wet-etch step in which H₃PO₄ in water breaks the Al-N bond of the AlN cluster model AlCl₂(H₂O)-NH₂, 3 further explicit waters, etchant at 1 mol/L, a path on which the metal first binds the new group | ωB97M-V/C-PCM//B3LYP-D4 (remark: this method missed its lab check; the metal has fewer neighbors than in many solids, so may react far more easily than its film; the metal may hold too few waters; ωB97M-V's barriers on metals are below measured ones) | ΔG‡(25 °C, largest rise from reactants or any earlier minimum) 65.3 kJ/mol | log10 of the Eyring rate constant per bond (s⁻¹) at 25 °C and 1 M etchant 1.3
Ge-Ge bond-breaking step in germanium etching by aqueous F⁻ (cluster model Ge(GeH₃)(OH)₂-GeH₃), 6 further explicit waters, etchant at 1 mol/L, associative path | PBE0-D3(BJ)/SMD//B3LYP-D4 (remark: this method missed its lab check; ωB97M-V's barriers for Ge and SiGe are far above those from measured etch rates) | ΔG‡(25 °C, largest rise from reactants or any earlier minimum) 103.9 kJ/mol | log10 of the Eyring rate constant per bond (s⁻¹) at 25 °C and 1 M etchant -5.4